DFT results

Q: What does non-SCC DFTB+LJ (tight binding) give for triclinic C18H12F4 [P-1] (+1% uniaxial strain along [010])?
A: The computed band gap is 2.2 eV.

Task: estimate the DFT (PBEsol) result for rhombohedral intermetallic RuCo4NiAl2 [R-3m].
Answer: net magnetic moment 0.8 μB per atom

Task: estimate the HSE06 hybrid DFT result for chalcopyrite CuGaS2 (+1.5% uniaxial strain along [100], other dimensions held).
Answer: mean electron effective mass 0.19 electron masses
As measured, unstrained CuGaS2 (I-42d) has an electron mass of 0.13 m_e (phase-shift-difference).

Task: estimate the rVV10 result for C6H14N2O10 [P-1].
Answer: shear modulus (Hill average) 8.26 GPa, Young's modulus (Hill average) 21.98 GPa and Poisson's ratio (Hill average) 0.330